First-principles data

The neutral H interstitial (H<sub>i</sub>) in hafnium(IV) sulfide (P6<sub>3</sub>mc) (in the hafnium-rich limit, using a cell of 24 atoms) was studied in PBE+D3(BJ), where its formation energy E<sub>f</sub> equals 0.74 eV.
An O substitutional on N (O<sub>N</sub>) (site 3 of 4) in Hf<sub>5</sub>Zr<sub>2</sub>N<sub>7</sub> (Immm) (doped with 14.3% oxygen) was studied in PBEsol, where its DOS near E<sub>F</sub> (about ±0.4 eV) equals 0.303 states/eV per atom.
The neutral H interstitial (H<sub>i</sub>) in boron nitride (Fmm2) (in the boron-rich limit, using a cell of 24 atoms) was studied in LDA (remark: doubtful: it includes the strain energy of another functional's geometry), where its formation energy E<sub>f</sub> equals 2.69 eV.
Within rSCAN, a Sn substitutional on Sb (Sn<sub>Sb</sub>) in Al<sub>2</sub>AsSb (R3m) (substituted fraction x = 1/7) (remark: doubtful: it includes the strain energy of another functional's geometry) is found to have an energy of substitution of 1.47 eV.
Au substituting for Ru in ZrRuP (P31m) (1 in 9) was studied in PBE, where its lattice constant a equals 6.467 angstrom, its c-axis length equals 3.841 angstrom, its mean distance between the dopant and its 12 nearest neighbours equals 2.839 angstrom and its relative change in mean atomic volume equals 1.205 %.
Within PBEsol, Mg<sub>2</sub>CdSnZn<sub>4</sub>O<sub>8</sub> (P1) (remark: doubtful) is found to have a conduction-band effective mass of 0.70 m_e.
Fe<sub>6</sub>PtPd (P4/mmm) was studied in r2SCAN, where its DOS near E<sub>F</sub> (about ±0.4 eV) equals 0.831 states/eV per atom, its spin polarization near the Fermi level equals -71.33 % and its maximum atom-resolved spin moment equals 3.027 μB.
The neutral O interstitial (O<sub>i</sub>) in orthorhombic ruthenium diboride (in the boron-rich limit, using a cell of 24 atoms) was studied in WC (remark: doubtful: it includes the strain energy of another functional's geometry), where its formation energy E<sub>f</sub> equals 0.80 eV.